| formula | symmetry | system | method | remark | result |
|---|---|---|---|---|---|
| densified amorphous SiO2 | - | reaction Si-O + NH3 → Si-NH2 + H-O of one molecule with one Si-O bond, at one 1.62 Å bond picked as typical, with the attacked Si bonded to 4 O, and the leaving O to 2 Si at an angle of 137° to the bond, with the molecule beside it, before it reacts | r2SCAN+rVV10 | the glass is a bond-switching model; other bonds change too | Bader charge on the attacked Si atom 3.27 e; Bader charge on the leaving O atom -1.63 e; QTAIM charge of the molecule's N atom -1.45 e; net Bader charge on the transferring H 0.51 e |
| amorphous Ga-Zn mixed oxide with a molar Ga-to-Zn ratio of 1:1 | - | O atom (bonded to 1 Ga and 2 Zn; to 1 Ga and 3 Zn without the defect; 1.96 Å from the defect) at interstitial H (charge +1; as a hydroxyl; nearest metals Ga at 2.4 Å, Ga at 2.5 Å, Ga at 2.6 Å, Zn at 2.9 Å and Zn at 3.1 Å) | r²SCAN | not checked against measurements; a learned potential made the glass; includes a lasting rearrangement of the glass; without the cell's charged background, about 0.2 eV higher per unit of positive charge; with the core hole its sign may differ | ΔEB(O 1s, initial state) with respect to the pristine-film O average -0.10 eV; initial-state oxygen 1s core-electron binding energy minus that of the same atom without the defect 0.19 eV |
| amorphous In-Ga mixed oxide with a molar In-to-Ga ratio of 1:2 | - | Ga atom (bonded to 5 O; to 4 O without the defect; 2.37 Å from the defect) at an O vacancy (charge +2; the missing O was bonded to 1 In and 2 Ga; nearest metals In at 2.1 Å, Ga at 2.2 Å, Ga at 2.4 Å, Ga at 3.0 Å and Ga at 3.7 Å) | HSE06 on r2SCAN geometries | such values missed their lab check; a learned potential made the glass; includes a lasting rearrangement of the glass; the sign means little, as η is near 1 | C_Q (e²qQ/h) of ⁷¹Ga 26.8 MHz |
| the aqueous equilibrium [Sr(NH2OH)(H2O)7]²⁺ ⇌ [Sr(NH2OH)(OH)(H2O)6]⁺ + H⁺ | - | ligand, in any protonation state: hydroxylamine | ωB97M-V/SMD//B3LYP-D4 with no outer waters and a literature proton hydration energy | this method missed its lab check; the method's mean absolute error on like measurements is 4.1 log units | acid ionization constant (pK_a) at 25 °C 11.8; ΔG° of reaction at 25 °C 67.2 kJ mol⁻¹ |
| Ir(111), with a quarter layer of O in fcc hollows (2×2) | - | F atom (bonded to C; one of 5 alike) of intact adsorbed hexafluorobutadiene, coverage 0.98 per nm² | PBEsol ΔSCF on r2SCAN+rVV10 geometries | not checked against measurements; at best metastable, as a reacted form is lower; a bond of the surface opens | ΔEB(F 1s) + Φ(adsorbate-free surface), relative to the average over 5 F bonded to C in gaseous C4F6 -2.56 eV |
| tetragonal rutile tin(IV) oxide | - | Sn-site Ga adjacent to Sn-site Al, charge -1, spin 1/2, about Cs symmetry, nucleus: Sn with 6 O at 2.04 to 2.19 Å, 2.19 Å from the atom with the most spin | HSE | - | Voronoi spin population of the atom -0.006 electrons; s-orbital spin population in the atom's PAW sphere -0.004 electrons; integrated p spin density inside the atomic PAW sphere -0.007 electrons; Nd↑ − Nd↓ in the atom's PAW sphere -0.002 electrons; f component of the site's PAW-sphere spin magnetisation 0.001 electrons |
| amorphous Al2O3 with 7.2 OH per nm² | - | O atom (bonded to C and Hf; O-C 1.41 Å, O-Hf 1.99 Å; one of 2 alike) of intact adsorbed Hf(OiPr)4, coverage 0.45 per nm² | r2SCAN ΔSCF on r2SCAN+rVV10 geometries | its lab check passed, but had no case like this; one small patch, and a learned potential made the glass; the surface is metastable, as it has a lower form | O 1s BE (vs. E_vac of the adsorbate-free surface, one-point calibration to experiment) 535.27 eV; oxygen 1s core-electron binding energy shift (ΔCEBE) from the same level in the substrate -0.76 eV; O 1s BE shift from the substrate line (initial-state part only) -0.61 eV; final-state term of ΔEB(O 1s) relative to the substrate peak -0.15 eV |
| gaseous YCp(SH) | - | name: (cyclopentadienyl)(sulfanyl)yttrium | ωB97M-V//ωB97X-D3(BJ) | not checked against measurements | first adiabatic ionization energy 5.40 eV |
| Al-terminated D023-ZrAl3(110) slab with adsorbed atomic I | - | supercell area of 1.47 nm² | optB88-vdW//rev-vdW-DF2 | not checked against measurements; the surface itself rearranges; at best metastable in rev-vdW-DF2; may be far too high, as forms that rebuild the surface were set aside | average formation energy per adsorbate at a coverage of 7.5 nm⁻², relative to gas-phase I2 -1.41 eV |
| gaseous Te(NEtMe)2 | - | name: bis(ethylmethylamido)tellurium | CCSD(T)//ωB97X-D3(BJ) | not checked against measurements; the ion is at best metastable | first adiabatic ionization energy 7.03 eV |
| Pca2_1 HfO2 (101) slab in vacuum (8 cation layers) | - | P along c, adsorption of 1 OH⁻ on the P+ surface and 1 H⁺ on the P− surface per 36 Å² | one-shot HSE06 on r2SCAN+rVV10 orbitals and geometries | not checked against measurements; the bare film is only metastable | adsorption energy ΔE_ads of H2O on the bare slab, normalized per pair of surface charges added (negative if stabilizing) -3.087 eV |
| amorphous In-Ga-Zn oxide (In:Ga:Zn = 1:3:6) | - | Ga atom (with a share of the trapped electrons; neighbours O at 1.88, 1.88 and 1.95 Å; nearest metal Ga at 2.43 Å; 2.11 Å from the defect) at an O vacancy holding one H (charge -1; as H on metal; the missing O was bonded to 1 Ga and 3 Zn; nearest metals Zn at 1.9 Å, Zn at 2.0 Å, Ga at 2.1 Å, Zn at 2.7 Å and Ga at 2.8 Å) | HSE06 ΔSCF on r2SCAN geometries | not checked against measurements; a learned potential made the glass; metals trap two of the electrons, and in HSE06 such forms are almost never as stable as charge +1; without the cell's charged background, about 0.2 eV higher per unit of positive charge | Ga 2p XPS binding energy shift vs. the mean over Ga atoms in the defect-free film -0.46 eV |
| H/Ge(110) (H-capped everywhere but the reacting site) | - | band of the bend of H bonded to Ge and Si (the higher in wavenumber of 2 such; one mode per cell) at the reacting site after the step SiH3* → SiH* + H2(g) (at two bonded surface atoms (Ge-SiH3 and Ge-H)), 1.4 nm² surface cell | r2SCAN+rVV10 | not checked against measurements; the product may have lower forms | infrared band strength per cell for out-of-plane polarisation 0.1 km/mol |
| diamond cubic Si | Fd-3m | Se on Si's site next to Se on Si's site, charge +1, spin 1/2, about D3d symmetry, nucleus: Si with 4 Si at 2.35 to 2.36 Å, 3.86 Å from the atom with the most spin, mean of 6 alike | DD-PBE0 on HSE06 geometries | probably depends on the cell's size; sensitive to the k-mesh; the isotropic part lacks core polarization | ²⁹Si isotropic hyperfine coupling constant -13.6 MHz; ²⁹Si anisotropic HFCC A_aniso (A∥ = A_iso + 2A_aniso) -0.40 MHz |
| alpha-Ga2O3 | R-3c | vanadium (V, which isn't a vacancy) on Ga's site | HSE | this method missed its lab check on levels | ZPL (h⁺ capture at q = 0) 2.64 eV; structural relaxation energy after a defect of charge 0 captures a hole 1.10 eV; mean phonon energy of the q → q + 1 hole-capture transition with q = 0 72 meV; lower-bound Huang-Rhys factor for capture of a hole by the defect with charge 0 15.3; crossing-point barrier for nonradiative multiphonon hole capture by the center in charge state 0 0.54 eV; emission peak energy for radiative hole capture in charge state 0 1.54 eV |
| ditungsten nitride (W2N) | I41/amd, no. 141 | migration of the Nb interstitial | r²SCAN | - | QB(Nb, TS) from Bader charge analysis 0.85 e; μ(Nb) at the transition state 0 μ_B; saddle-point relaxation volume 27.6 Å³; d_min(Nb-N) at the TS 2.15 angstrom; d_min(Nb-W) at the TS 2.26 angstrom |
| non-crystalline In–Ga–Zn oxide with [In]:[Ga]:[Zn] = 2:3:1 | - | Ga atom (neighbours O at 1.83, 1.90, 1.90, 1.98 and 2.02 Å; nearest metal Ga at 2.77 Å; 2.55 Å from the defect) at interstitial H (charge +1; as a hydroxyl; nearest metals Ga at 2.5 Å, Ga at 2.6 Å, Ga at 2.6 Å, Zn at 2.7 Å and In at 2.8 Å) | HSE06 on r2SCAN geometries | such values missed their lab check; a learned potential made the glass | C_Q (e²qQ/h) of ⁷¹Ga -5.0 MHz; EFG asymmetry parameter η 0.47 |
| wurtzite ZnO with Sc on 8.33% of the cation sites and compensating vacancies on 4.17% of the cation sites | - | stress-free, one quasi-random Zn42Sc4O48 cell, lowest unconstrained path found for polarization reversal in 48 formula units | LDA | not checked against measurements | polarisation switching barrier 44.9 meV per formula unit |
| amorphous In-Ga-Zn oxide (In:Ga:Zn = 1:3:2) | - | O atom (of those within 4 Å) whose 1s level changes most at an O vacancy holding one H (charge -1; with two electrons trapped on metals) | LAK on r2SCAN geometries | such values missed their lab check; a learned potential made the glass; some sites may ionize in a larger cell; some sites aren't minima in HSE06; some sites include a lasting rearrangement of the glass; most sites are probably less stable than at charge +1 | mean magnitude of the ¹⁷O quadrupolar coupling constant C_Q over 26 sites 3.94 MHz; lowest absolute value of C_Q(¹⁷O) across 26 sites 1.95 MHz; upper end of the range of ¹⁷O C_Q magnitudes across 26 sites 5.94 MHz; SD (1σ) of abs(C_Q) for ¹⁷O over 26 sites 1.06 MHz; ¹⁷O NMR quadrupolar coupling magnitude abs(C_Q), averaged over the 7 sites with 2 O–Ga and 1 O–Zn bonds each 4.58 MHz; ¹⁷O NMR quadrupolar coupling magnitude abs(C_Q), averaged over the 3 sites with 1 O–Ga and 2 O–Zn bonds each 4.74 MHz |
| cleavage of SiH3Cl* into SiH2Cl* and H* on CoSi(100) with Co/Si termination and 1.9 preadsorbed EtCp per nm² | - | supercell area of 1.56 nm² | optB88-vdW//rev-vdW-DF2 | not checked against measurements; it may split as it lands | ΔrE for separately adsorbed species 0.12 eV |
| Si–O bond cleavage in SiF3-OSi(OH)3 (a cluster model of SiO2) by HF2⁻ in aqueous solution | - | 6 additional explicit H₂O, etchant at 1 mol L⁻¹, associative reaction path | ωB97M-V/SMD//B3LYP-D4 | this method missed its lab check | Gibbs energy of activation at 25 °C taken as the largest increase from the reactants or any preceding minimum on or off the reaction path 28.5 kJ mol⁻¹; log10 of the reaction rate per bond in 1/s from the Eyring equation at 25 °C with 1 M etchant 7.8 |
| H-decorated O vacancy near the interface of amorphous ZrO2 on amorphous Al2O3 | - | 1.9 angstroms inside the Al2O3 (amorphous) from interface 1 | HSE | one site in one model; a lower structure may be missing; the passivant doesn't stay bonded at the defect; includes a wider rearrangement of the stack; not checked against measurements | binding energy of H relative to interstitial H at 4.7 Å into the amorphous Al2O3, positive for bound, EF at the a-ZrO2 VBM -0.01 eV; E_bind (> 0 if bound) relative to interstitial H 4.7 Å into amorphous Al2O3, EF at mid-gap (a-ZrO2) -0.01 eV |
| amorphous InGaZnO4 with 6.9 OH/nm² | - | band of the O-H stretch of OH bonded to Ga and In (one mode per cell) at the reacting site before the step O-H* + Si(OEt)4 → O-Si(OEt)3* + EtOH, 1.2 nm² surface cell | GGA-PBEsol | not checked against measurements; one small patch, and a learned potential made the glass; rough, from few k-points | per-cell infrared absorption intensity summed over x and y in the surface plane 37 km/mol |
| tetragonal tin(II) oxide | - | Sn-site Zr | DD-RSH-CAM | an unsure finite-size correction; a charge may not be stable; less sure for a partly filled d or f shell; the host's gap may be too wide; this method missed its lab check | trap level Et − Ev (2+/1+) 0.27 eV; trap depth Ec − Et (2+/1+) 0.29 eV |
| elemental rhodium (Rh) | Fm-3m, no. 225 | Zn randomly substituted for Rh, 5.8 defects per 100 lattice sites | GGA-PBEsol | - | density ρ 12.4 g/cc; volume change relative to the perfect crystal with the same number of lattice sites (uncertainty at least 0.5 percentage points) 0.0 % |
| gaseous InCl3(OMe2) | - | name: trichloro(dimethyl ether)indium | G0W0@ωB97X-D3(BJ)//ωB97X-D3(BJ) | not checked against measurements | negative of the energy of occupied level 20 relative to vacuum, counted from the highest, degenerate levels grouped 33.8 eV |
| ferroelectric o-phase (Pca21) Hf0.5Zr0.5O2 (001) layer between two grounded Ti-terminated TiN (111) contacts | - | 8 cation planes thick, ordered alloy, rock-salt TiN strained to fit the film, abrupt single-domain model, polarization counted from cubic fluorite, with 1/2 O added and 1/2 H added for each outermost cation at its top interface, at the bottom electrode | r2SCAN+rVV10 | this method missed its lab check; includes any change in the interface's bonding | change in the interfacial barrier EC − EF on ferroelectric switching (P away from minus toward the electrode) 0.61 eV; effective screening length of the electrodes 0.051 angstrom |
| titanium(III) nitride (TiN) | Fm-3m, no. 225 | Ti-site Sc | RPBE on r2SCAN geometries | not checked against measurements | defect formation energy of dissolved Sc, chemical potentials fixed by bulk Sc and bulk Ti -0.29 eV |
| adsorbate-free Cu(111) | - | reaction C5H5* → C5H4* + H* (ligand's decomposition on a metal; following CpH → C5H5* + H), 0.88 nm² supercell | transition-state theory on r2SCAN+rVV10 | - | log₁₀ of the first-order rate constant for barrier crossing at 100 °C, in s⁻¹ -10.1; log₁₀ of the first-order rate constant for barrier crossing at 200 °C, in s⁻¹ -5.2; log₁₀ of the first-order rate constant for barrier crossing at 300 °C, in s⁻¹ -2.0; log₁₀ of the first-order rate constant for barrier crossing at 400 °C, in s⁻¹ 0.3 |
| saddle point for the gas-phase ZrCl4 + GeH4 → ZrHCl3 + GeH3Cl ligand-exchange reaction | - | singlet pathway | ωB97X-D3(BJ) | - | Zr···Cl separation in the bond undergoing cleavage 2.58 angstrom; Mayer bond order (MBO) of the Zr–Cl bond being broken 0.54; Ge···H separation in the bond undergoing cleavage 1.86 angstrom; Mayer bond order (MBO) of the Ge–H bond being broken 0.35; length of the forming Zr–H bond 1.91 angstrom; Mayer bond order of the forming Zr-H bond 0.55 |
| amorphous In-Ga mixed oxide with a molar In-to-Ga ratio of 1:5 | - | In atom (bonded to 5 O at 2.05 to 2.26 Å), quenched sample no. 4, free of defects | r2SCAN with semicore states | such values missed their lab check, which had only other elements; a learned potential made the glass | ¹¹⁵In C_Q -170 MHz |
| the third intermediate in the aqueous cleavage of the Si-N bond of Si(CH3)(NH2)2-NHSiH3 (a cluster model of SiCN) by HF with H3PO4 | - | 3 further explicit waters, etchant at 1 mol/L, its parts already together, associative path; at this point: adduct | B3LYP-D4/C-PCM | - | Si-N bond distance (bond to the leaving group) 1.988 angstrom |